Calculated properties

compound	space group	system	theory	remark	result	measured
Au2Zn	Fd-3m	-	PET-MAD-S 1.6 (machine-learned potential)	-	lowest zone-centre optic mode frequency (negative when imaginary) -61.55 cm-1	-
YSc3InN5	Imm2, orthorhombic	-	MACE-MPA-0 (machine-learned potential)	-	E_f -1.43 eV per atom	-
SbVSe4	-	two-dimensional structure	HSEsol	doubtful: this k-mesh is coarse for a metal	workfunction 5.84 eV	-
Al4PAs2Sb	Pm, monoclinic	+2.4% uniaxial strain along [001]	MACE-MPA-0 (machine-learned potential)	-	strain energy 3.866 meV atom⁻¹; uniaxial stress (+ tensile, − compressive) 2.140 GPa	-
LiV2O4	Fd-3m	-0.75% biaxial strain in the (001) plane	PBEsol	-	magnetic moment per atom 0.38 μB per atom	-
KLiO8I2	R-3m	at 5 GPa	PBE0@PBE	-	calculated lowest direct bandgap 4.665 eV	-
FeIr2Ni	P4/mmm, tetragonal	-	PET-OMat-S (machine-learned potential)	not the ground state	VRH shear modulus G 124.3 GPa; polycrystalline Young's modulus (Hill) 317.1 GPa; stiffness matrix element C11 379.0 GPa; stiffness matrix element C12 159.5 GPa; stiffness matrix element C13 186.4 GPa; stiffness matrix element C33 299.9 GPa	-
Sn2HgSeTe2	P-3m1, trigonal	-1% biaxial strain in the (0001) plane	PET-MAD-S 1.6 (machine-learned potential)	-	strain energy 1.196 meV atom⁻¹; mean in-plane stress σ∥ (positive = tensile) -0.662 GPa	-
YN	P-6m2	-	PBE	-	density 5.748 g/cm3; average distance from each atom to its closest neighbor 2.465 angstrom; lattice parameter along the a axis 3.354 angstrom; length of lattice vector c 3.052 angstrom; shortest distance between yttrium and a neighbouring atom 2.465 angstrom	YN (Fm-3m): density 5.89 g/cm³ (X-ray density)
PtPdZn2	Pmmm, orthorhombic	+2% biaxial strain in the (001) plane	PBEsol	-	lattice parameter along the a axis 2.902 angstrom; b 3.488 angstrom; length of lattice vector c 5.607 angstrom; density 12.64 g/cm3; average distance from each atom to its closest neighbor 2.667 angstrom; minimum first-shell distance around Pt 2.667 angstrom	-
PbSi3C3Sn	P3m1, trigonal	-1.5% uniaxial strain along [11-20]	rev-vdW-DF2	doubtful: the cells may differ in a second way, such as a distortion that only some of them made, so their differences needn't come from the stated change	atomic volume 15.4 Å³ per atom	-
WMoCo6	P-6m2, hexagonal	+2% uniaxial strain along [0001]	PBE	-	magnetic moment per atom 0.24 μB per atom	-
HfCoB2	I-4m2, tetragonal	-	PBEsol	-	E_f -0.50 eV per atom	-
Mg6P3As	R-3m, rhombohedral	-	PET-OMAD-S (machine-learned potential)	-	stiffness matrix element C44 41.48 GPa	-
Al6P3As2Sb	P3m1, trigonal	-	PET-OMAD-S (machine-learned potential)	-	lowest zone-centre optic mode frequency (negative when imaginary) 41.64 cm-1	-
WO2	-	sheet	HSE06@PBE	-	ionization energy 6.71 eV	-
TiMoN2	Cc, monoclinic	+0.75% biaxial strain in the (100) plane	r²SCAN	-	longest N bond length in the first coordination shell 2.230 angstrom; out-of-plane strain ε⊥ for the (100) orientation -0.650 %	-
Zn2SSe	P-4m2, tetragonal	+2.4% biaxial strain in the (110) plane	PBEsol+U	-	atomic volume 20.3 Å³ per atom	-
Ta2Nb3C5	C2/m, monoclinic	-	r²SCAN	-	E_f -0.72 eV per atom	-
VWSe4	P-6m2, hexagonal	-	vdW-DF2	doubtful: it includes the strain energy of another functional's geometry	E_f -0.42 eV per atom	-
Bi3Sb	Cm, monoclinic	-	PET-OMat-S (machine-learned potential)	-	E_f 0.00 eV per atom	-
MgGa2Sb2	R-3m, rhombohedral	-	PBE	without LO-TO splitting	highest optical phonon frequency at Γ 232 cm-1	-
InGa2AlSe6	Cm, monoclinic	-	PBEsol	-	density 5.337 g/cm3; average distance from each atom to its closest neighbor 2.459 angstrom; lattice parameter along the a axis 16.65 angstrom; b 3.870 angstrom; length of lattice vector c 7.455 angstrom; angle β between the conventional lattice vectors a and c 102.0 °	-
Ba3HfNb2O9	P4/mmm, tetragonal	-	SevenNet-l3i5 (machine-learned potential)	-	lowest zone-centre optic mode frequency (negative when imaginary) 64.12 cm-1	-
SiGe3	P-6m2, hexagonal	-1% uniaxial strain along [1-100]	AM05	-	strain energy 0.968 meV atom⁻¹; uniaxial stress (+ tensile, − compressive) -1.371 GPa	-
PbSrTa2O6	P4/mmm, tetragonal	+0.75% biaxial strain in the (110) plane	PBEsol	-	near-Fermi-level density of states (DOS, window half-width ≈ 0.2 eV) 0.364 states/eV per atom; strain energy 1.200 meV atom⁻¹; mean in-plane stress σ∥ (positive = tensile) 1.881 GPa	-
Ba2HfTiO6	P4/mmm, tetragonal	-	PBEsol+U	doubtful: it includes the strain energy of another functional's geometry	energy relative to the Pmm2 ordering -9.450 meV atom⁻¹	-
MnFe2CoNi8	Pmm2	-	PBE	-	atomic volume 11.2 Å³ per atom	-
TiNiCuAl	P4mm	+2.4% biaxial strain in the (001) plane, other dimensions held	LDA	-	near-Fermi-level density of states (DOS, window half-width ≈ 0.2 eV) 0.926 states/eV per atom; average band velocity magnitude at EF 3.230 10⁵ m/s; largest local magnetic moment (spin contribution) 0.000 μ_B	-
Gd6Pt13Ga4	Im-3m, cubic	-	PBE+U	-	atomic volume 19.3 Å³ per atom	-
CoPd	Pm-3m, cubic	-	PET-OMat-S (machine-learned potential)	-	atomic volume 13.4 Å³ per atom	-
ZrMoC2	R-3m	-1.2% uniaxial strain along [0001]	optB88-vdW	-	near-Fermi-level density of states (DOS, window half-width ≈ 0.2 eV) 0.340 states/eV per atom; average band velocity magnitude at EF 4.817 10⁵ m/s; strain energy 2.178 meV atom⁻¹; uniaxial stress (+ tensile, − compressive) -5.192 GPa	-